Computed values

Crystal & Space group & System & Method & Remark & Result \\
\hline
beta-Si3N4 & #176 & P_Si–P_Si center, total magnetic moment 0 μB for q = +2 and 1 μB for q = +1 & r2SCAN & one charge is never the lowest (negative U); the pair isn't bound at some charges; this method missed its lab check & (2+/+) level relative to the valence band maximum 2.81 eV; (2+/+) level's depth below the conduction band minimum 2.18 eV \\
β-SiC & - & Fe_C defect, Q = +3 e, N_unpaired = 3, Fe shifted off the lattice site (quasi-interstitial with adjacent vacancy), free-carrier scattering omitted, N_defect = 1 x 10^20 cm^-3 & PBEsol (partly with r2SCAN force constants) + T-matrix and Boltzmann transport & the same calculation in r2SCAN missed its lab check on dopants that give free carriers; the defect's scattering is probably a little low; leaves out scattering by the defect's spin or reorientation; may not be converged in the phonon mesh; from a small supercell, whose images affect the defect strongly & lattice thermal conductivity at 300 K with a boundary scattering length of 20 nm 24.7 W m-1 K-1; lattice thermal conductivity at 300 K with a boundary scattering length of 100 nm 45.4 W m-1 K-1; lattice thermal conductivity at 300 K with a boundary scattering length of 1000 nm 69.2 W m-1 K-1 \\